DFT results

Calculations on HfPtSi in F-43m with RPBE (remark: without LO-TO splitting) yield an ω_max(Γ) of 248 cm^-1. With LDA, we obtain for RuIr in P4/mmm (cell parameters taken from NbIr) (remark: without LO-TO splitting) an ω_max(Γ) of 104 cm^-1.